Calculated properties

Calculations on the reaction MoCp(NO)* → Mo(Cp)* + NO* on Mo(110) with optB88-vdW//rev-vdW-DF2 (remark: this method puts whole depositions too far uphill) yield a reaction energy relative to isolated adsorbed species, without coadsorbate interactions of 0.25 eV.
With RPBE//rev-vdW-DF2, we obtain for the reaction CH3CH2OH* → CH3CHOH* + H* on Ru(0001) (remark: not checked against measurements) a reaction energy relative to isolated adsorbed species, without coadsorbate interactions of 0.09 eV.